Ir adatom on free-standing single-layer hexagonal BN with a four-atom vacancy (one N plus its three nearest neighbours) whose 6 rim atoms are singly H-terminated by r2SCAN+rVV10 (remark: this method missed its lab check) => transition-state energy for penetration relative to the free atom -0.80 eV, energy change from an adatom on the pristine sheet to the transition state for crossing the sheet 0.27 eV
one F atom on free-standing graphene with a Stone-Wales defect by HSE06-D3(BJ) on r2SCAN+rVV10 geometries (remark: r2SCAN+rVV10 missed the one such barrier measured; bonds of the sheet break open; partly strain, at r2SCAN+rVV10's lattice constant) => transition-state energy for permeation relative to the free atom 3.42 eV, saddle-point energy for passage through the sheet, referenced to ½ F2 4.18 eV, energy at the highest point of the path through the sheet, relative to an adatom on the pristine sheet 4.66 eV
one N atom on free-standing graphene with a 21.8° tilt boundary of pentagons and heptagons by r2SCAN+rVV10 (remark: r2SCAN+rVV10 missed the one such barrier measured; bonds of the sheet break open) => transition-state energy for permeation relative to the free atom -1.06 eV, saddle-point energy for passage through the sheet, referenced to ½ N2 3.71 eV, energy at the highest point of the path through the sheet, relative to an adatom on the pristine sheet -0.61 eV
one Ta atom on free-standing pristine monolayer WSe2 in the 1H phase, under 2% biaxial tension by rev-vdW-DF2 on r2SCAN+rVV10 geometries (remark: the same calculation in r2SCAN+rVV10 missed its lab check; the top is a crossing of two electronic states) => transition-state energy for penetration relative to the free atom -1.70 eV